Computed values

Within r2SCAN meta-GGA, AgPd in Fd-3m is found to have a formation energy of -0.08 eV/atom.
ZnCdMg2S4 in P-4m2 was studied in GGA-PBEsol, where its formation energy equals -1.07 eV/atom.
Zn3Pd2NiSc6 in Cmmm was studied in GGA-PBEsol, where its formation energy equals -0.57 eV/atom.
Within r2SCAN meta-GGA, Al3RuWTi in Amm2 is found to have a formation energy of -0.41 eV/atom.
AgAcOSe in P4/nmm was studied in r2SCAN+D3(BJ), where its formation energy equals -2.24 eV/atom.
Within PET-OMAD-S (machine-learned potential), Al2GaAs2Sb in Imm2 is found to have a formation energy of -0.29 eV/atom.
Within PET-MAD-S 1.6 (machine-learned potential), CuPdZr in I4mm is found to have a formation energy of -0.49 eV/atom.
Within PET-OMat-S (machine-learned potential), Zn2Au2YMg in P-3m1 is found to have a formation energy of -0.59 eV/atom.
SrIn2S4 in I422 was studied in GGA-PBEsol, where its formation energy equals -1.04 eV/atom.
Within PET-MAD-S 1.6+D3(BJ) (machine-learned potential), Ag2TeBr6 in R-3 is found to have a formation energy of -0.61 eV/atom.
AgK5O2S in P4/mmm was studied in SevenNet-l3i5 (machine-learned potential), where its formation energy equals -1.03 eV/atom.
TiZnCs2Te4 in I-42m was studied in HSE06 hybrid DFT, where its formation energy equals -0.90 eV/atom.
Within GGA-PBEsol, RhAgSe2 in R3m is found to have a formation energy of -0.25 eV/atom.
Within HSE06 hybrid DFT, MoTiN2 in P312 is found to have a formation energy of -1.02 eV/atom.
Within DFT-LDA, ScSi2NbO8 in I-4m2 is found to have a formation energy of -3.26 eV/atom.
Within GGA-PBEsol, Sb3GaS3Se3 in R3 is found to have a formation energy of -0.24 eV/atom.
Within GGA-PBEsol, NiZnScY in F-43m is found to have a formation energy of -0.35 eV/atom.
Within BEEF-vdW, AgNb2 in I4/mcm is found to have a formation energy of 0.53 eV/atom.
In3AsSb2 in Pmm2 was studied in r2SCAN meta-GGA, where its formation energy equals -0.27 eV/atom.
Within GGA-PBEsol, Mg2Cd3O5 in I4/mmm is found to have a formation energy of -1.67 eV/atom.
Within HSE06 hybrid DFT, AlZn2Cu4 in I4/mmm (remark: doubtful: it includes the strain energy of another functional's geometry) is found to have a formation energy of -0.02 eV/atom.
molybdenum trifluoride (MoF3) in R-3c was studied in r2SCAN meta-GGA (remark: not the ground state), where its formation energy equals -2.59 eV/atom.
Ta2La4Na2S11O in P1 was studied in MACE-MPA-0+D3(BJ) (machine-learned potential), where its formation energy equals -1.89 eV/atom.
Within r2SCAN meta-GGA, Zn2Au2LaB in P4/mmm is found to have a formation energy of -0.24 eV/atom.
Within HSE06 hybrid DFT, Zr3Si4C7 in R3m is found to have a formation energy of -0.07 eV/atom.
Within GGA-PBEsol, CoMoZrHf in P4mm is found to have a formation energy of -0.18 eV/atom.
AsPO2F6 in P-1 was studied in SevenNet-l3i5+D3(BJ) (machine-learned potential), where its formation energy equals -2.20 eV/atom.
Within DFT-LDA, B2PN in I-42d is found to have a formation energy of -0.62 eV/atom.
Within PET-OMat-S (machine-learned potential), Zr4GeSn3 in P-43m is found to have a formation energy of 0.52 eV/atom.
Within r2SCAN+D4, Al4CdP4Se in R3m is found to have a formation energy of -0.71 eV/atom.
Within r2SCAN+SOC, Y3ScIr4 in P4/mmm is found to have a formation energy of -0.90 eV/atom.
Within HSE06 hybrid DFT, PdRuLa2 in Amm2 is found to have a formation energy of -0.59 eV/atom.